Computed values

[DFT-r2SCAN] Y3Mg3CuGe2 in P-62m, #189: plasma energy ħω_p = 1.36 eV, rms Fermi velocity ⟨v_F²⟩^(1/2) = 2.92 ×10⁵ m/s, ρ0λ product = 87.1 ×10⁻¹⁶ Ω m², lowest plasma frequency ωp = 0.98 eV, highest plasma frequency ωp in any direction = 1.90 eV, resistivity–mean free path product along the best axis = 49.4 ×10⁻¹⁶ Ω m²
[DFT-r2SCAN] Ti4Ni3Pt2 in C2/m, #12: plasma energy ħω_p = 2.58 eV, rms Fermi velocity ⟨v_F²⟩^(1/2) = 2.00 ×10⁵ m/s, ρ0λ product = 17.5 ×10⁻¹⁶ Ω m², lowest plasma frequency ωp = 2.00 eV, highest plasma frequency ωp in any direction = 3.03 eV, resistivity–mean free path product along the best axis = 14.7 ×10⁻¹⁶ Ω m²
[DFT-r2SCAN] BaPt2GaSi in P4/nmm, #129: plasma energy ħω_p = 4.32 eV, rms Fermi velocity ⟨v_F²⟩^(1/2) = 4.69 ×10⁵ m/s, ρ0λ product = 13.2 ×10⁻¹⁶ Ω m², lowest plasma frequency ωp = 2.86 eV, highest plasma frequency ωp in any direction = 4.89 eV, resistivity–mean free path product along the best axis = 10.2 ×10⁻¹⁶ Ω m²
[DFT-r2SCAN] La3Ni4In4 in Immm, #71: plasma energy ħω_p = 3.19 eV, rms Fermi velocity ⟨v_F²⟩^(1/2) = 3.90 ×10⁵ m/s, ρ0λ product = 19.6 ×10⁻¹⁶ Ω m², lowest plasma frequency ωp = 2.52 eV, highest plasma frequency ωp in any direction = 3.94 eV, resistivity–mean free path product along the best axis = 13.3 ×10⁻¹⁶ Ω m²
[DFT-r2SCAN] FeCoRuAl in F-43m: plasma energy ħω_p = 4.11 eV, rms Fermi velocity ⟨v_F²⟩^(1/2) = 3.78 ×10⁵ m/s, ρ0λ product = 12.5 ×10⁻¹⁶ Ω m², spin polarisation of the current = 43 %
[DFT-r2SCAN] Zr4CN in Imma, #74: plasma energy ħω_p = 3.19 eV, rms Fermi velocity ⟨v_F²⟩^(1/2) = 4.05 ×10⁵ m/s, ρ0λ product = 20.3 ×10⁻¹⁶ Ω m², lowest plasma frequency ωp = 3.13 eV, highest plasma frequency ωp in any direction = 3.26 eV, resistivity–mean free path product along the best axis = 19.7 ×10⁻¹⁶ Ω m²
[r2SCAN+rVV10] LaSb3 in Pm-3m: plasma energy ħω_p = 7.23 eV, rms Fermi velocity ⟨v_F²⟩^(1/2) = 9.98 ×10⁵ m/s, ρ0λ product = 10.0 ×10⁻¹⁶ Ω m²
[DFT-r2SCAN] La6Pd2Ga in Immm: plasma energy ħω_p = 2.05 eV, rms Fermi velocity ⟨v_F²⟩^(1/2) = 2.29 ×10⁵ m/s, ρ0λ product = 28.8 ×10⁻¹⁶ Ω m², lowest plasma frequency ωp = 1.98 eV, highest plasma frequency ωp in any direction = 2.10 eV, resistivity–mean free path product along the best axis = 27.6 ×10⁻¹⁶ Ω m²
[DFT-r2SCAN] Sc4Pt5Zn in P4/mmm, #123: plasma energy ħω_p = 5.99 eV, rms Fermi velocity ⟨v_F²⟩^(1/2) = 7.00 ×10⁵ m/s, ρ0λ product = 10.0 ×10⁻¹⁶ Ω m², lowest plasma frequency ωp = 5.02 eV, highest plasma frequency ωp in any direction = 6.42 eV, resistivity–mean free path product along the best axis = 9.20 ×10⁻¹⁶ Ω m²
[DFT-r2SCAN] Eu2ZnAl7 in P4mm, #99: plasma energy ħω_p = 3.55 eV, rms Fermi velocity ⟨v_F²⟩^(1/2) = 6.19 ×10⁵ m/s, ρ0λ product = 26.8 ×10⁻¹⁶ Ω m², lowest plasma frequency ωp = 2.06 eV, highest plasma frequency ωp in any direction = 4.09 eV, resistivity–mean free path product along the best axis = 20.9 ×10⁻¹⁶ Ω m²
[DFT-r2SCAN] Sc8Cu2Ag in C2/m, #12: plasma energy ħω_p = 1.77 eV, rms Fermi velocity ⟨v_F²⟩^(1/2) = 2.06 ×10⁵ m/s, ρ0λ product = 37.1 ×10⁻¹⁶ Ω m², lowest plasma frequency ωp = 0.81 eV, highest plasma frequency ωp in any direction = 2.67 eV, resistivity–mean free path product along the best axis = 19.0 ×10⁻¹⁶ Ω m²
[DFT-r2SCAN] ScMg2Hf in P4mm, #99: plasma energy ħω_p = 3.39 eV, rms Fermi velocity ⟨v_F²⟩^(1/2) = 5.29 ×10⁵ m/s, ρ0λ product = 24.3 ×10⁻¹⁶ Ω m², lowest plasma frequency ωp = 1.87 eV, highest plasma frequency ωp in any direction = 3.94 eV, resistivity–mean free path product along the best axis = 18.1 ×10⁻¹⁶ Ω m²
[DFT-r2SCAN] Ca2PtCu3Al4 in P-4m2: plasma energy ħω_p = 5.33 eV, rms Fermi velocity ⟨v_F²⟩^(1/2) = 6.60 ×10⁵ m/s, ρ0λ product = 12.0 ×10⁻¹⁶ Ω m², lowest plasma frequency ωp = 3.70 eV, highest plasma frequency ωp in any direction = 5.98 eV, resistivity–mean free path product along the best axis = 9.52 ×10⁻¹⁶ Ω m²
[DFT-r2SCAN] Ca4In3Ge in Pmm2, #25: plasma energy ħω_p = 3.36 eV, rms Fermi velocity ⟨v_F²⟩^(1/2) = 5.04 ×10⁵ m/s, ρ0λ product = 25.0 ×10⁻¹⁶ Ω m², lowest plasma frequency ωp = 1.41 eV, highest plasma frequency ωp in any direction = 5.02 eV, resistivity–mean free path product along the best axis = 13.2 ×10⁻¹⁶ Ω m²
[r2SCAN+rVV10] As2Se3 in P-31c, #163: plasma energy ħω_p = 0.78 eV, rms Fermi velocity ⟨v_F²⟩^(1/2) = 4.74 ×10⁵ m/s, ρ0λ product = 398 ×10⁻¹⁶ Ω m², lowest plasma frequency ωp = 0.75 eV, highest plasma frequency ωp in any direction = 0.79 eV, resistivity–mean free path product along the best axis = 387 ×10⁻¹⁶ Ω m²
[DFT-r2SCAN] CaYIr4 in F-43m: plasma energy ħω_p = 3.48 eV, rms Fermi velocity ⟨v_F²⟩^(1/2) = 3.03 ×10⁵ m/s, ρ0λ product = 13.6 ×10⁻¹⁶ Ω m²
[DFT-r2SCAN] BaYAg2 in P4/mmm: plasma energy ħω_p = 4.25 eV, rms Fermi velocity ⟨v_F²⟩^(1/2) = 4.52 ×10⁵ m/s, ρ0λ product = 13.2 ×10⁻¹⁶ Ω m², lowest plasma frequency ωp = 4.24 eV, highest plasma frequency ωp in any direction = 4.27 eV, resistivity–mean free path product along the best axis = 13.2 ×10⁻¹⁶ Ω m²
[DFT-r2SCAN] Y12Ni6Si in Im-3, #204: plasma energy ħω_p = 1.78 eV, rms Fermi velocity ⟨v_F²⟩^(1/2) = 1.77 ×10⁵ m/s, ρ0λ product = 30.6 ×10⁻¹⁶ Ω m², spin polarisation of the current = -1 %
[DFT-r2SCAN] V6AuAl5 in Immm: plasma energy ħω_p = 2.76 eV, rms Fermi velocity ⟨v_F²⟩^(1/2) = 4.13 ×10⁵ m/s, ρ0λ product = 28.0 ×10⁻¹⁶ Ω m², lowest plasma frequency ωp = 2.22 eV, highest plasma frequency ωp in any direction = 3.51 eV, resistivity–mean free path product along the best axis = 18.2 ×10⁻¹⁶ Ω m²
[DFT-r2SCAN] Ni5Pt7 in P-1, #2: plasma energy ħω_p = 4.30 eV, rms Fermi velocity ⟨v_F²⟩^(1/2) = 3.19 ×10⁵ m/s, ρ0λ product = 10.7 ×10⁻¹⁶ Ω m², lowest plasma frequency ωp = 4.01 eV, highest plasma frequency ωp in any direction = 4.58 eV, resistivity–mean free path product along the best axis = 9.80 ×10⁻¹⁶ Ω m²
[DFT-r2SCAN] Ba4In2P in I4/mmm, #139: plasma energy ħω_p = 2.99 eV, rms Fermi velocity ⟨v_F²⟩^(1/2) = 4.86 ×10⁵ m/s, ρ0λ product = 30.9 ×10⁻¹⁶ Ω m², lowest plasma frequency ωp = 1.59 eV, highest plasma frequency ωp in any direction = 3.48 eV, resistivity–mean free path product along the best axis = 23.3 ×10⁻¹⁶ Ω m²
[DFT-r2SCAN] La2Rh2Cu in C2/c, #15: plasma energy ħω_p = 2.87 eV, rms Fermi velocity ⟨v_F²⟩^(1/2) = 3.38 ×10⁵ m/s, ρ0λ product = 21.9 ×10⁻¹⁶ Ω m², lowest plasma frequency ωp = 2.69 eV, highest plasma frequency ωp in any direction = 3.10 eV, resistivity–mean free path product along the best axis = 20.3 ×10⁻¹⁶ Ω m²
[DFT-r2SCAN] ZrZnSi in Pnma, #62: plasma energy ħω_p = 2.49 eV, rms Fermi velocity ⟨v_F²⟩^(1/2) = 5.20 ×10⁵ m/s, ρ0λ product = 45.0 ×10⁻¹⁶ Ω m², lowest plasma frequency ωp = 2.34 eV, highest plasma frequency ωp in any direction = 2.60 eV, resistivity–mean free path product along the best axis = 42.3 ×10⁻¹⁶ Ω m²
[DFT-r2SCAN] MnIrGe2 in C2/m, #12: plasma energy ħω_p = 2.75 eV, rms Fermi velocity ⟨v_F²⟩^(1/2) = 3.35 ×10⁵ m/s, ρ0λ product = 23.2 ×10⁻¹⁶ Ω m², lowest plasma frequency ωp = 1.97 eV, highest plasma frequency ωp in any direction = 3.41 eV, resistivity–mean free path product along the best axis = 15.1 ×10⁻¹⁶ Ω m²
[DFT-r2SCAN] Fe4Pt5Ag in P4/mmm, #123: plasma energy ħω_p = 6.45 eV, rms Fermi velocity ⟨v_F²⟩^(1/2) = 6.01 ×10⁵ m/s, ρ0λ product = 8.62 ×10⁻¹⁶ Ω m², lowest plasma frequency ωp = 5.18 eV, highest plasma frequency ωp in any direction = 7.00 eV, resistivity–mean free path product along the best axis = 6.89 ×10⁻¹⁶ Ω m²
[DFT-r2SCAN] Cu10Ge3 in P6_3, #173: plasma energy ħω_p = 5.26 eV, rms Fermi velocity ⟨v_F²⟩^(1/2) = 8.08 ×10⁵ m/s, ρ0λ product = 15.0 ×10⁻¹⁶ Ω m², lowest plasma frequency ωp = 5.04 eV, highest plasma frequency ωp in any direction = 5.37 eV, resistivity–mean free path product along the best axis = 14.8 ×10⁻¹⁶ Ω m²
[DFT-r2SCAN] Ti2Ni3Cu2 in C2/m, #12: plasma energy ħω_p = 3.33 eV, rms Fermi velocity ⟨v_F²⟩^(1/2) = 3.45 ×10⁵ m/s, ρ0λ product = 16.2 ×10⁻¹⁶ Ω m², lowest plasma frequency ωp = 2.72 eV, highest plasma frequency ωp in any direction = 3.75 eV, resistivity–mean free path product along the best axis = 12.4 ×10⁻¹⁶ Ω m²
[DFT-r2SCAN] La3Ni in Pnma, #62: plasma energy ħω_p = 2.13 eV, rms Fermi velocity ⟨v_F²⟩^(1/2) = 2.26 ×10⁵ m/s, ρ0λ product = 26.3 ×10⁻¹⁶ Ω m², lowest plasma frequency ωp = 2.07 eV, highest plasma frequency ωp in any direction = 2.19 eV, resistivity–mean free path product along the best axis = 25.3 ×10⁻¹⁶ Ω m²
[DFT-r2SCAN] Zr3C2Sb in P63/mmc: plasma energy ħω_p = 4.69 eV, rms Fermi velocity ⟨v_F²⟩^(1/2) = 6.30 ×10⁵ m/s, ρ0λ product = 14.6 ×10⁻¹⁶ Ω m², lowest plasma frequency ωp = 2.95 eV, highest plasma frequency ωp in any direction = 5.35 eV, resistivity–mean free path product along the best axis = 11.5 ×10⁻¹⁶ Ω m²
[DFT-r2SCAN] MgZn2-type ZrRe2: plasma energy ħω_p = 4.14 eV, rms Fermi velocity ⟨v_F²⟩^(1/2) = 3.94 ×10⁵ m/s, ρ0λ product = 11.8 ×10⁻¹⁶ Ω m², lowest plasma frequency ωp = 4.06 eV, highest plasma frequency ωp in any direction = 4.30 eV, resistivity–mean free path product along the best axis = 11.0 ×10⁻¹⁶ Ω m²
[DFT-r2SCAN] GdNiCuSi2 in I-4m2, #119: plasma energy ħω_p = 4.89 eV, rms Fermi velocity ⟨v_F²⟩^(1/2) = 6.39 ×10⁵ m/s, ρ0λ product = 13.6 ×10⁻¹⁶ Ω m², lowest plasma frequency ωp = 4.70 eV, highest plasma frequency ωp in any direction = 5.26 eV, resistivity–mean free path product along the best axis = 12.2 ×10⁻¹⁶ Ω m²
[DFT-r2SCAN] Ba2SrBiO6 in P21/c: plasma energy ħω_p = 0.59 eV, rms Fermi velocity ⟨v_F²⟩^(1/2) = 0.85 ×10⁵ m/s, ρ0λ product = 127 ×10⁻¹⁶ Ω m², lowest plasma frequency ωp = 0.53 eV, highest plasma frequency ωp in any direction = 0.69 eV, resistivity–mean free path product along the best axis = 100 ×10⁻¹⁶ Ω m²